First-principles data

optB88-vdW//rev-vdW-DF2 predicts that the reaction Si2H6* → SiH3SiH2* + H* on Si-terminated MnP-type RhSi(011) (axes b < a < c) precovered with 4.4 PF3 per nm² (1.58 nm² of surface per periodic cell) (remark: the same calculation in rev-vdW-DF2 missed its lab check on clean surfaces' barriers; the clean surface was searched harder than the layer; it binds differently on the clean surface) has an ETS(covered) − ETS(clean), both relative to the gas phase of 0.42 eV.
optB88-vdW//rev-vdW-DF2 predicts that SiH3Cl* → SiH3* + Cl* over Si-terminated tetragonal MoSi2(112) in the presence of 9.7 CO per nm² (1.24 nm² of surface per periodic cell) (remark: the same calculation in rev-vdW-DF2 missed its lab check on clean surfaces' barriers; the layer has a lower arrangement that the search missed; the surface itself rearranges; counts from the reactant's rearranged layer; the top may be too high, as its layer is in a higher form than the reactant's; may include a further rebuilding of the surface; only an estimate, as no saddle converged; it binds differently on the clean surface) has an ETS(covered) − ETS(clean), both relative to the gas phase of 1.62 eV.